InAuAg$_{2}$ (space group I4/mmm) | r2SCAN | states at the Fermi level per eV per atom of its element (Ag 4d) 0.044 | states at the Fermi level per eV per atom of its element (Au 5d) 0.059 | states at the Fermi level per eV per atom of its element (In 5s) 0.11 | states at the Fermi level per eV per atom of its element (In 5p) 0.42
BeLi$_{2}$GeSe$_{4}$ (space group I-4) | r2SCAN | field gradient Vzz (Be) 0.044 ×10²¹ V/m² | field gradient's asymmetry (Be) 0.00 | quadrupole coupling size (Be) 0.057 MHz | highest NQR line (Be) 0.028 MHz | field gradient Vzz (Ge) 0.17 ×10²¹ V/m² | field gradient's asymmetry (Ge) 0.00
Ga$_{2}$Pd$_{8}$Si (space group C2/m) | r2SCAN | plasma frequency 4.05 eV | rms Fermi velocity 5.50 ×10⁵ m/s | resistivity times mean free path 17.2 ×10⁻¹⁶ Ω m² | lowest plasma frequency 3.60 eV | highest plasma frequency 4.54 eV | resistivity times mean free path along best axis 13.9 ×10⁻¹⁶ Ω m²
SnPaAc$_{2}$N$_{5}$ (space group Cmc2$_{1}$), 119Sn Mössbauer effect | r2SCAN | isomer shift against CaSnO3 or SnO2 (Sn) 0.98 mm/s | quadrupole splitting (Sn) -0.62 mm/s | field gradient Vzz (Sn) 7.38 ×10²¹ V/m² | field gradient's asymmetry (Sn) 0.21